Computed values

SiCl4 adsorbed on bare Ni(111), coverage 1.20 per nm², intact / r2SCAN+rVV10 (remark: this method missed its lab check; at best metastable, as a reacted form is lower in r2SCAN+rVV10) / adsorption energy E_ads (negative = exothermic) -0.57 eV
NO adsorbed on bare monoclinic HfO2(-111), coverage 0.76 per nm², intact / ωB97M-V//r2SCAN+rVV10 (remark: not checked against measurements) / adsorption energy E_ads (negative = exothermic) -0.45 eV
AlMe3 adsorbed on hydroxylated wurtzite ZnO(10-10), with 3.0 terminal OH, 3.0 bridging OH and 3.0 H2O per nm², coverage 0.75 per nm², intact / HSE06-D3//r2SCAN+rVV10 (remark: not checked against measurements; counts from the monomer, though the vapour can be largely dimers; a bond of the surface opens) / adsorption energy E_ads (negative = exothermic) -1.62 eV
PH3 adsorbate on a clean CoSi2(111) substrate ending in a Si/Co/Si trilayer, molecular adsorption, coverage 0.91 nm⁻² / rev-vdW-DF2 (remark: not checked against measurements) / adsorption energy E_ads (negative = exothermic) -1.46 eV